* Ge3Si3C4 in Imm2, P substituting for Ge (site 1 of 3), 1 in 15: r²SCAN substitution energy 0.88 eV